{"formula": "Ga vacancy (V_Ga) near the Al2O3/Ga-terminated GaAs(001) interface", "case": "0.1 Å deep in GaAs, measured from interface 1 (upper cation-terminated (001) face of GaAs against Al2O3), 2 As + 3 O neighbours", "xc": "HSE06 hybrid DFT", "remark": "one site in one model; includes a wider rearrangement of the stack; the defect moves or rebonds away from this site; not converged with the cell's size; this method missed its lab check", "Hubbard U of the defect level, U_eff, with q = 0 as the middle charge state [eV]": -0.46}
{"formula": "SiO2/GaN(1-100)", "case": "O atom (bonded to 1 Si at 1.65 Å and 2 Ga at 1.91 to 2.19 Å; 4.8 Å from the defect's centre; 0.8 Å into the amorphous SiO2 from the interface) at an N vacancy (charge +3; 3.4 Å into the GaN from the interface) in a stack", "xc": "r2SCAN ΔSCF on HSE06 geometries", "remark": "atoms' shifts narrowly missed their lab check; one small model of the interface; not converged with the cell's size", "O 1s chemical shift relative to the same atom in the absence of the defect [eV]": 1.88}
{"formula": "hydroxylated (-111) surface of monoclinic HfO2 (2.3 terminal OH/nm², 2.3 bridging OH/nm², 2.3 H2O/nm²)", "case": "C atom (in C8H26N4Zr; bonded to 3 H and N; one of 8 alike) of reacted Zr(NMe2)4 (turned into C8H26N4Zr (with H2 from the slab, on O)), areal coverage of 0.76 per square nanometer", "xc": "PBEsol ΔSCF on r2SCAN+rVV10 geometries", "remark": "not checked against measurements; other products may be lower", "core-electron binding-energy shift, C 1s, relative to C bonded to 3 H and N in Zr(NMe2)4 gas, averaged over 8 such sites [eV]": 0.12}
{"formula": "ordered Hf0.5Zr0.5O2", "sg": "Pc, monoclinic", "case": "La_Zr center, spin state with total moment 2 μB for defect charge +1 and 1 μB for defect charge 0", "xc": "HSE06 + one-dimensional multiphonon theory", "remark": "the same atoms are lower as another defect; the host also self-traps holes; from an extrapolated curve; such values missed their lab check badly, and real capture can be far faster", "hole trapping cross-section at room temperature, direct multiphonon mechanism, trap charge 0 before capture [cm²]": 2.8e-15, "hole trapping cross-section at 150 K, direct multiphonon mechanism, trap charge 0 before capture [cm²]": 1.9e-15, "hole trapping cross-section at 450 K, direct multiphonon mechanism, trap charge 0 before capture [cm²]": 3.5e-15, "direct multiphonon hole capture coefficient at room temperature for the defect in charge state 0 [cm³/s]": 2.1e-08, "E_a of the hole-capture cross-section σ_p(T) around 300 K (initial charge state q = 0) [eV]": 0.02}
{"formula": "amorphous GaZnO_x (Ga/Zn = 1/1)", "case": "O atom (neighbours Zn at 1.88 Å (which has 4 O), Ga at 1.92 Å (5 O), Zn at 1.95 Å (4 O); 2.62 Å from the defect) at interstitial H (charge -1; as H on metal; nearest metals Ga at 1.5 Å, Zn at 2.8 Å, Zn at 2.9 Å, Ga at 3.1 Å and Ga at 3.2 Å)", "xc": "r2SCAN meta-GGA", "remark": "such values missed their lab check; a learned potential made the glass; usually not the lowest form at this charge", "¹⁷O quadrupole coupling constant (C_Q) [MHz]": 4.13, "η_Q": 0.06}
{"formula": "amorphous InGaO_x (In/Ga = 1/5)", "case": "O atom (bonded to 3 Ga at 1.84 to 1.86 Å), quenched, defect-free, sample ID 8", "xc": "r2SCAN meta-GGA", "remark": "such values missed their lab check; a learned potential made the glass", "¹⁷O quadrupole coupling constant (C_Q) [MHz]": 5.87, "η_Q": 0.31}
{"formula": "bare Ta(110) surface", "case": "F atom (in F4W; bonded to W, and to Ta of the surface; one of 3 alike) of reacted WF6 (split into F4W (on Ta) and 2 × F (on Ta)), areal coverage of 0.81 per square nanometer", "xc": "RPBE ΔSCF on r2SCAN+rVV10 geometries", "remark": "not checked against measurements; other products may be lower", "F 1s BE shift (after adding the work function of the surface without adsorbates, reference: F attached to W in WF6 vapor) [eV]": -3.20}
{"formula": "cubic boron nitride", "case": "C_N-C_N complex, charge -1, spin 1/2, about C2v symmetry, nucleus: N with 4 B at 1.55 to 1.58 Å, 2.56 Å from the atom with the most spin, mean of 4 alike", "xc": "HSE06 hybrid DFT", "isotropic ¹⁴N hfcc [MHz]": 1.73, "¹⁴N dipolar HFCC A_dip (A∥ = A_iso + 2A_dip) [MHz]": 0.75, "e²Qq/h (¹⁴N) [MHz]": -0.23, "quadrupolar asymmetry parameter η_Q": 0.14, "local spin population from Voronoi analysis [electrons]": 0.011, "site-projected net spin of s character (PAW sphere) [electrons]": 0.001}